Calculated properties

| crystal | case | theory | result |
|---|---|---|---|
| the transition state of the gas-phase protolysis RuCl2(CO)3 + CH3OH → Ru(CH3O)Cl(CO)3 + HCl | singlet path | ωB97X-V | length of the breaking Ru–Cl bond 2.57 Å; bond order (Mayer) of the Ru–Cl bond undergoing cleavage 0.40; length of the breaking H–O bond 2.62 Å; bond order (Mayer) of the H–O bond undergoing cleavage 0.00; d(Ru–O) of the forming bond 2.00 Å; Mayer's bond order for the nascent ruthenium-oxygen bond 0.74 |
| first-order saddle point on the gas-phase ligand-exchange pathway from Ru(CH3)2Cl2 + Al(CH3)3 to Ru(CH3)3Cl + Al(CH3)2Cl | triplet pathway, step 2 of 2 | ωB97X-D3(BJ) | length of the Ru–Cl bond that is cleaved in the reaction 2.67 Å; MBO of the Ru–Cl bond that breaks in the reaction 0.37; length of the Al–C bond that is cleaved in the reaction 2.15 Å; MBO of the Al–C bond that breaks in the reaction 0.50; separation of the ruthenium and carbon atoms between which the reaction forms a bond 2.23 Å; Mayer bond order of the Ru–C bond formed in the reaction 0.62 |